At the r2SCAN level, the Y-Sc-Cu compound Y3Sc2Cu3 (space group Immm) shows a CIELAB lightness L* of 75, an a* value of 0.00, a CIE b* of 6 and a colour coordinate C* (CIELAB) of 6.
According to r2SCAN, the Ca-In-Sn compound CaInSn (space group P6_3/mmc) has a CIELAB lightness L* of 81, an a* value of -2, a CIE b* of 1 and a colour coordinate C* (CIELAB) of 2.
At the r2SCAN level, Zr3PN (space group Cmcm) shows a CIELAB lightness L* of 78, an a* value of 0.00, a CIE b* of 5 and a colour coordinate C* (CIELAB) of 5.
According to r2SCAN, Na2Cu2ZrSe4 (space group C2/m) has a CIELAB lightness L* of 64, an a* value of 2, a CIE b* of 9 and a colour coordinate C* (CIELAB) of 9.
At the r2SCAN level, the Ca-Cu-Zn compound CaCuZn (space group Pnma) shows a CIELAB lightness L* of 87, an a* value of -3, a CIE b* of 3 and a colour coordinate C* (CIELAB) of 4.
According to r2SCAN, the Sr-Mg-Au-Zn compound SrMg2Au4Zn (space group R-3m) has a CIELAB lightness L* of 85, an a* value of 3, a CIE b* of -6 and a colour coordinate C* (CIELAB) of 6.
At the r2SCAN level, Mg6Ga2N (space group Fm-3m) shows a CIELAB lightness L* of 78, an a* value of -3, a CIE b* of -5 and a colour coordinate C* (CIELAB) of 6.
At the r2SCAN level, the Sr-In-Ga compound SrIn2Ga (space group P4/nmm) shows a CIELAB lightness L* of 83, an a* value of 2, a CIE b* of -3 and a colour coordinate C* (CIELAB) of 3.